First-principles data

| crystal | symmetry | system | theory | remark | result |
|---|---|---|---|---|---|
| Hf$_3$NbN$_3$ | R3m | - | optB88-vdW | doubtful: it includes the strain energy of another functional's geometry | formation enthalpy -1.61 eV/atom |
| ZrTi$_5$O$_3$ | P31m | - | SCAN | doubtful: it includes the strain energy of another functional's geometry | mixing energy relative to Ti$_2$O and Zr$_2$O in the P$\bar{3}$m1 structure 43.81 meV/atom |
| MgCdGe$_2$P$_4$ | I$\bar{4}$ | - | PBEsol | without LO-TO splitting | highest phonon wavenumber at q = 0 (without LO–TO splitting) 379 cm-1 |
| AgInSb | Ima2 | - | HSE06 | doubtful: it includes the strain energy of another functional's geometry | formation enthalpy 0.06 eV/atom |
| BaCaCu2Ag2 | P-3m1 | - | PBEsol | without LO-TO splitting | highest phonon wavenumber at q = 0 (without LO–TO splitting) 191 cm-1 |
| GeSi$_3$ | R3m | (0001)-plane biaxial strain: -1.6% | r2SCAN | - | cell length a 3.821 angstrom; cell parameter along the c axis 19.14 angstrom; density ρ 3.231 g/cm³; average distance from each atom to its closest neighbor 2.349 angstrom; shortest Si–X distance (X in the first shell) 2.343 angstrom; distance from silicon to the furthest atom in its first coordination sphere 2.399 angstrom |
| In2Al2N3As | Cm | - | PBEsol | - | D(E) averaged from about 0.4 eV below to about 0.4 eV above E$_F$ 0.153 states/eV per atom; max. Γ phonon freq. (computed cell) 613.3 cm-1 |
| La3Tl3S3TeSe2 | Cm | - | r2SCAN | - | min. optical phonon freq. at Γ (imag. as negative) 29.97 cm-1; ε$_∞$ (isotropic average) 6.835; zero-frequency electronic refractive index (directional average) 2.614 |